First-principles data

At the r2SCAN+rVV10 level, the reaction O-[C4H12NSi]* + HfI4 → O-HfI3* + [C4H12NSi]I at a full inhibitor layer of bis(dimethylamino)dimethylsilane (bound by SiMe2(NMe2)2 + H* → SiC4H12N* + C2H7N; 2.1 per nm²) on amorphous SiO2 with 4.1 OH per nm² (1.45 nm² cell) (remark: one patch of a glass that a learned potential made; the slab has a lower form) shows a length of the reacting Si–I bond in the transition-state structure of 2.65 Å, a length of the reacting Hf–O bond in the transition-state structure of 2.24 Å, a length of the reacting Si–O bond in the transition-state structure of 2.01 Å and a length of the reacting Hf–I bond in the transition-state structure of 3.08 Å. At the r²SCAN level, a B interstitial defect in corundum (alumina) (remark: this charge state isn't settled) shows a Bader charge of the B atom in charge state +3 of 2.42 e, a Bader charge of the B atom in charge state +1 of 0.85 e, a Bader charge of the B atom in charge state -2 of -1.48 e and a Bader charge of the B atom in charge state -3 of -2.22 e.